Simulation summary

formula	symmetry	theory	remark	result
lanthanum disilicate	No. 14	HSE06 hybrid DFT	-	calculated least direct gap 6.40 eV; calculated band gap with spin-orbit coupling 6.30 eV
C15H17AgN2O2S	P-1	HSE06 hybrid DFT	-	calculated least direct gap 4.11 eV; calculated band gap with spin-orbit coupling 3.99 eV
Pr₂Ge₂O₇	No. 1	HSE06 hybrid DFT	4f levels left out	calculated least direct gap 5.57 eV
Cs₂NaIrF₆	No. 166	HSE06 hybrid DFT	-	calculated least direct gap 4.75 eV; calculated band gap with spin-orbit coupling 4.42 eV; calculated least direct gap with spin-orbit coupling 4.42 eV
ZnN₂F₂	No. 164	HSE06 hybrid DFT	-	calculated least direct gap 7.42 eV; calculated band gap with spin-orbit coupling 7.36 eV
C₃H₆IN₃S₂	No. 15	r2SCAN+rVV10	-	calculated least direct gap 2.75 eV; calculated band gap with spin-orbit coupling 2.57 eV
normal spinel manganese gallate	-	GW (G₀W₀@r2SCAN)	-	calculated least direct gap 3.48 eV; calculated band gap with spin-orbit coupling 3.47 eV; quasiparticle weight at valence top 0.75; quasiparticle weight at conduction bottom 0.84
Tl₂GeI₂Cl₂	No. 139	HSE06 hybrid DFT	-	calculated least direct gap 1.93 eV; calculated band gap with spin-orbit coupling 1.87 eV; calculated least direct gap with spin-orbit coupling 1.87 eV
LiMgPdF₆	No. 102	HSE06 hybrid DFT	-	calculated least direct gap 2.42 eV
KY(NH₂)₄	No. 15	HSE06 hybrid DFT	-	calculated least direct gap 4.30 eV; calculated band gap with spin-orbit coupling 4.25 eV
ErOBr	No. 129	HSE06 hybrid DFT	4f levels left out	calculated least direct gap 5.58 eV
Sb₄O₇	No. 2	HSE06 hybrid DFT	-	calculated least direct gap 3.84 eV; calculated band gap with spin-orbit coupling 3.72 eV; calculated least direct gap with spin-orbit coupling 3.82 eV
Ag₄SeF₂	No. 43	HSE06 hybrid DFT	-	calculated least direct gap 0.49 eV; calculated band gap with spin-orbit coupling 0.46 eV; calculated least direct gap with spin-orbit coupling 0.48 eV
CsNdS₄	No. 125	HSE06 hybrid DFT	4f levels left out	calculated least direct gap 2.30 eV
vanadium tetrafluoride	No. 55	HSE06 hybrid DFT	-	calculated least direct gap 4.12 eV
TlMnInI4	P21/m	r2SCAN+U+rVV10	-	calculated least direct gap 2.71 eV; calculated band gap with spin-orbit coupling 2.43 eV